DFT results

crystal  system  method  remark  E°_red (vs. SHE) [V]
aqueous reduction [Cu(H$_{2}$P$_{2}$O$_{7}$)(H$_{2}$O)$_{5}$] + e⁻ → [Cu(H$_{2}$P$_{2}$O$_{7}$)(H$_{2}$O)$_{2}$]⁻ + 3 H$_{2}$O  ligand, in any protonation state: pyrophosphate  ωB97M-V/C-PCM//B3LYP-D4 with no outer waters and a literature proton hydration energy  the same calculation in ωB97M-V/SMD missed its lab check  0.48
electrode reaction [Ce(C$_{10}$H$_{12}$N$_{2}$O$_{8}$)(H$_{2}$O)$_{2}$](aq) + e⁻ → [Ce(C$_{10}$H$_{12}$N$_{2}$O$_{8}$)(H$_{2}$O)$_{2}$]⁻(aq)  ligand, in any protonation state: ethylenediaminetetraacetate  r²SCAN-D4/SMD//B3LYP-D4 with no outer waters and a literature proton hydration energy  the same calculation in ωB97M-V/SMD missed its lab check; the method's mean absolute error on like measurements is 0.26 V; Ce's f orbital was held fixed, which can move it by several kJ/mol  -0.02
aqueous reduction [CuF$_{3}$(H$_{2}$O)$_{3}$] + e⁻ → [CuF$_{3}$(H$_{2}$O)]⁻ + 2 H$_{2}$O  -  ωB97M-V/C-PCM//B3LYP-D4 with no outer waters and a literature proton hydration energy  the same calculation in ωB97M-V/SMD missed its lab check  2.70
[WO$_{2}$Cl$_{2}$(OH)(H$_{2}$O)]⁻/[WOCl$_{2}$(OH)$_{3}$]²⁻ redox couple in water  -  ωB97M-V/C-PCM//B3LYP-D4 with no outer waters and a literature proton hydration energy  the same calculation in ωB97M-V/SMD missed its lab check  -0.65